First-principles data

Crystal	Symmetry	System	Method	Remark	Surface energy [J/m²]
rhombohedral Ca₂BiSb	#160	(112̄0) facet, thickness t = 4.9 Å	r2SCAN+SOC	doubtful: it includes the strain energy of another functional's geometry	0.66
BaSe3	Cmcm	(001) surface, 11.7 Å film	r2SCAN+D4	-	0.28
orthorhombic SrRh₂B₂	#70	(010) facet, thickness t = 9.3 Å	HSE06	doubtful: it includes the strain energy of another functional's geometry	1.67
tetragonal HfTaGe	#129	(100) facet, thickness t = 9.5 Å	PBEsol	-	2.51
trigonal IrPd₂Te₆	#162	(101̄0) facet, thickness t = 6.2 Å	PBEsol	-	0.70
Pb4SnSeTe4	I4mm	(110) surface, 6.4 Å film	PET-OMat-S (machine-learned potential)	-	0.08
orthorhombic Ca₂Ni	#62	(010) facet, thickness t = 9.9 Å	PBEsol	-	0.81
tetragonal silver zinc phosphate (AgZnPO₄)	#82	(100) facet, thickness t = 5.1 Å	LDA	doubtful: it includes the strain energy of another functional's geometry	0.67